Computed values

- hexagonal YRuP [P-62m, no. 189]: DFT (r2SCAN) imaginary part of the interband dielectric function at 0.5 eV 5.0, imaginary part of the interband dielectric function at 0.75 eV 8.0, imaginary part of the interband dielectric function at 1 eV 8.9, imaginary part of the interband dielectric function at 1.25 eV 11, imaginary part of the interband dielectric function at 1.5 eV 15, imaginary part of the interband dielectric function at 2 eV 18
- Ca2As3 [P2/c]: DFT (r2SCAN) splitting of the top two valence bands 0.04 eV
- hexagonal Nb4AuC3 [P6_3/mmc, no. 194]: DFT (r2SCAN) nearest-neighbour Nb–C distance 2.16 angstrom, nearest-neighbour Nb–Au distance 2.93 angstrom
- monoclinic La4CO2S [P2/m, no. 10]: DFT (r2SCAN) ρλ along the worst axis 22.1 ×10⁻¹⁶ Ω m²
- rhombohedral Na4La3ScTe8 [R-3m, no. 166]: r²SCAN+rVV10 ⟨q_Bader⟩(Na) 0.86 e, ⟨q_Bader⟩(La) 1.74 e, ⟨q_Bader⟩(Sc) 1.74 e, ⟨q_Bader⟩(Te) -1.30 e
- hexagonal Nb2MnSi3 [P6_3/mmc, no. 194]: DFT (r2SCAN) volume-specific absorption cross-section σ_abs/V of a small sphere in H₂O (400–700 nm) 8.0 μm²/μm³, volume-specific absorption cross-section σ_abs/V of a small sphere in H₂O (700–1350 nm) 4.1 μm²/μm³
- Sr3Te4O11 [P-1]: DFT (r2SCAN) E_form -1.96 eV atom⁻¹
- orthorhombic AgBiSF2 [Cmcm, no. 63]: r²SCAN + SOC spin splitting of the valence band 0.00 meV, valence-band spin-splitting coefficient α 0.00 eV Å, conduction-electron spin splitting 0.00 meV, spin-splitting parameter α of the conduction band 0.00 eV Å
- orthorhombic LaPdAl2 [Cmcm, no. 63]: DFT (r2SCAN) R(450 nm) 50 %, R(550 nm) 52 %, R(633 nm) 55 %, R(650 nm) 57 %
- monoclinic Ba4PdPt [C2/m, no. 12]: r²SCAN+rVV10 B_0 15 GPa
- monoclinic Ta3Nb4W4 [C2/m, no. 12]: DFT (r2SCAN) optical dielectric constant (real part, 633 nm) -2.2, Im(ε) at 633 nm 22
- C12H8Cl2N4Ni [Fdd2]: r²SCAN+rVV10 average volume per atom 11.3 Å³ per atom
- BaSr3Ca2 [Cmcm]: DFT (r2SCAN) unscreened plasma frequency 1.63 eV, rms Fermi velocity ⟨v_F²⟩^(1/2) 2.99 ×10⁵ m/s, figure of merit ρ_0λ 59.1 ×10⁻¹⁶ Ω m², ω_p,min 1.55 eV, largest principal plasma frequency 1.75 eV, ρ × λ (best axis) 51.9 ×10⁻¹⁶ Ω m²
- monoclinic K3PuO4(OH)2·2H2O [P2_1/c, no. 14]: DFT (r2SCAN) size of the spin moment per plutonium atom with spin-orbit interaction included 0.89 μB, spin contribution to the total magnetic moment with SOC 0.95 μB per formula unit
- monoclinic NiPtGe2 [P2_1/m, no. 11]: DFT (r2SCAN) ρλ along the worst axis 17.9 ×10⁻¹⁶ Ω m²
- orthorhombic La3Mg3Zn8 [Immm, no. 71]: DFT (r2SCAN) modulus of rigidity 30.8 GPa, tensile modulus 78.9 GPa, Poisson's ratio 0.28, mass per unit volume 5.72 g/cm³, bulk modulus −V(∂P/∂V) 60.1 GPa, universal elastic anisotropy index 0.57